{"formula": "HInO2 (100) surface", "sg": "#31", "case": "9.9 Å film", "xc": "MACE-MPA-0 (machine-learned potential)", "surface formation energy [J m⁻²]": 1.13}
{"formula": "zirconium disulfide (ZrS2)", "sg": "#14", "case": "(001)-oriented surface, 9.3 Å film", "xc": "DFT (PBEsol)", "surface formation energy [J m⁻²]": 0.92}